First-principles data

YAg2Zn9 intermetallic (R-3m); DFT-r2SCAN; imaginary part of the interband dielectric function at 0.5 eV: 83; imaginary part of the interband dielectric function at 0.75 eV: 50; imaginary part of the interband dielectric function at 1 eV: 41; imaginary part of the interband dielectric function at 1.25 eV: 41; imaginary part of the interband dielectric function at 1.5 eV: 34; imaginary part of the interband dielectric function at 2 eV: 29
CaV2Al20 intermetallic (Fd-3m); DFT-r2SCAN; imaginary part of the interband dielectric function at 0.5 eV: 107; imaginary part of the interband dielectric function at 0.75 eV: 111; imaginary part of the interband dielectric function at 1 eV: 102; imaginary part of the interband dielectric function at 1.25 eV: 63; imaginary part of the interband dielectric function at 1.5 eV: 49; imaginary part of the interband dielectric function at 2 eV: 32